Computed values

Crystal & Symmetry & System & Method & Result \\
\hline
CsGeO6Cl & P312 & - & r2SCAN meta-GGA & shear modulus (Hill average) 32.57 GPa; Young's modulus (Hill average) 84.61 GPa; elastic constant C11 194.5 GPa; elastic constant C12 80.04 GPa; elastic constant C13 17.04 GPa; elastic constant C33 88.58 GPa \\
In2GaPSb2 & I-4m2 & - & DFT (PBEsol) & shear modulus (Hill average) 26.74 GPa; Young's modulus (Hill average) 68.50 GPa; elastic constant C11 92.52 GPa; elastic constant C12 23.56 GPa; elastic constant C13 39.76 GPa; elastic constant C33 77.39 GPa \\
Sc2VAsO8 & I-4 & - & CHGNet 0.3.0 (machine-learned potential) & shear modulus (Hill average) 46.76 GPa; Young's modulus (Hill average) 127.3 GPa; elastic constant C11 275.5 GPa; elastic constant C12 138.6 GPa; elastic constant C13 101.7 GPa; elastic constant C33 183.1 GPa \\
CdCr2GeO6 & R3 & lattice fixed to that of CdCr2SnO6 & r2SCAN meta-GGA & shear modulus (Hill average) 83.76 GPa; Young's modulus (Hill average) 213.2 GPa; elastic constant C11 288.9 GPa; elastic constant C12 118.1 GPa; elastic constant C13 88.38 GPa; elastic constant C33 250.2 GPa \\
Ca3MgC4N8 & R-3m & - & PET-MAD-S 1.6 (machine-learned potential) & shear modulus (Hill average) 26.09 GPa; Young's modulus (Hill average) 69.76 GPa; elastic constant C11 100.8 GPa; elastic constant C12 33.33 GPa; elastic constant C13 51.42 GPa; elastic constant C33 215.2 GPa \\
CuPd4Se & C2/m & - & MACE-MPA-0 (machine-learned potential) & shear modulus (Hill average) 29.07 GPa; Young's modulus (Hill average) 80.93 GPa; Poisson's ratio (Hill average) 0.392; longitudinal speed of sound in a polycrystal 3.994 km/s; transverse speed of sound in a polycrystal 1.683 km/s; elastic Debye temperature 228.1 K \\
CoPd4In & Cmmm & - & PET-OMat-S (machine-learned potential) & shear modulus (Hill average) 44.34 GPa; Young's modulus (Hill average) 120.4 GPa; Poisson's ratio (Hill average) 0.358; longitudinal speed of sound in a polycrystal 4.320 km/s; transverse speed of sound in a polycrystal 2.033 km/s; elastic Debye temperature 273.4 K \\
ordered GaAs0.2Sb0.8 & I-4 & lattice fixed to that of In5AsSb4 & r2SCAN meta-GGA & shear modulus (Hill average) 25.13 GPa; Young's modulus (Hill average) 51.34 GPa; elastic constant C11 49.19 GPa; elastic constant C12 1.25 GPa; elastic constant C13 3.35 GPa; elastic constant C33 46.58 GPa \\